First-principles data

Formula & Case & Method & Remark & Result \\
\hline
a-InZnO (In:Zn = 2:1) & In atom (bonded to 5 O; 3.94 Å from the defect) at an O vacancy with one H 3.8 Å away (charge -1; as H on metal; the missing O was bonded to 3 In and 1 Zn; the metals nearest to the vacant site are Zn at 1.8 Å, In at 1.8 Å, In at 2.2 Å, Zn at 2.9 Å and In at 3.2 Å) & HSE06 on r2SCAN geometries & such values missed their lab check, which had only other elements; a learned potential made the glass; it may ionize in a larger cell; metals trap two of the electrons, and in HSE06 such forms are almost never as stable as charge +1 & ¹¹⁵In nuclear quadrupole coupling constant (C_Q) 342 MHz \\
amorphous In2O3 & In atom (bonded to 6 O; 3.08 Å from the defect) at two interstitial H from a split H2 (charge 0; as one H on metal and a hydroxyl; the metals nearest to either H are In at 1.9 Å, In at 2.1 Å, In at 2.6 Å, In at 2.6 Å and In at 3.1 Å) & r2SCAN meta-GGA & such values missed their lab check, which had only other elements; a learned potential made the glass; includes a lasting rearrangement of the glass & ¹¹⁵In nuclear quadrupole coupling constant (C_Q) -220 MHz; electric-field-gradient (EFG) asymmetry η 0.49 \\